## Mo (space group Im-3m), cleavage fracture on a (100) plane decorated with Mg_Mo substitutional defects, 2.52 Mg per nm² or 1 per 4 primitive cells of the plane, neutral cell, cut between atomic planes 1.58 Å apart
DFT (r2SCAN) results
remark: not checked against measurements; r2SCAN probably overstates the clean faces' magnetism
change in the rigid work of separation per Mg atom (from the pure crystal's): -2.39 eV
peak traction (in rigid separation): 38.2 GPa
relative change in the peak traction (from the pure crystal's): -10.8 %

## HfZrO4 (space group Pc), La on Zr's site next to La on Zr's site, polar orthorhombic phase, Hf and Zr in alternate (001) planes, charge -1, spin 1/2, about C1 symmetry, nucleus: Hf with 7 O at 1.98 to 2.30 Å, 3.97 Å from the atom with the most spin
hybrid DFT (HSE06) results
remark: this charge is never the stable one; the isotropic part lacks core polarization
isotropic ¹⁷⁷Hf hyperfine coupling a: 14.9 MHz
axial ¹⁷⁷Hf hyperfine coupling b (A∥ = a + 2b): 4.92 MHz